| Compound | System | Functional | Remark | Desorption energy of the etch product [eV] |
|---|---|---|---|---|
| fluorinated β-Ga2O3(010), with 11.6 F per nm² | reaction GaI* + 2 F* → Ga vacancy + GaF2I(g) at a top Ga atom (originally bonded to 3 F and 2 O), 1.37 nm² cell | rev-vdW-DF2//r2SCAN+rVV10 | not checked against measurements; the surface is metastable, as it has a lower form | 4.10 |
| NiCl2 (10-14) | reaction Ni(N2H4)2* + 2 Cl* → Ni vacancy + NiCl2(N2H4)2(g) at a top Ni atom (originally bonded to 5 Cl), 1.44 nm² slab cell | r2SCAN+rVV10 | not checked against measurements; another spin state is close in energy | 3.72 |
| clean In2O3(111) surface of the bixbyite phase | reaction InCl3(DME)* + 3 H* (on O) → In vacancy holding 3 H + InCl3(DME)(g) (DME = 1,2-dimethoxyethane) at a top In atom (originally bonded to 5 O), 1.78 nm² slab cell | r2SCAN+rVV10 | not checked against measurements; a state may be metastable; the last uptake includes an O atom's return to its site | 3.10 |
| HfF4(100) | reaction Hf(CH3COO)3* + F* → Hf vacancy + HfF(CH3COO)3(g) at a top Hf atom (originally bonded to 6 F), 1.52 nm² cell | r2SCAN+rVV10 | not checked against measurements | 5.48 |